{"compound": "an O vacancy near the interface of amorphous HfO2 on amorphous InGa3Zn2O8", "system": "5.0 Å into the amorphous InGa3Zn2O8 from interface 2, at a site bonded to 2 Ga + 1 In", "method": "HSE06 hybrid DFT", "remark": "one site in one model", "net spin moment, q = +2 [μB]": 0.00, "shortest Ga···Ga separation across the vacancy, charge state +2 [Å]": 3.38}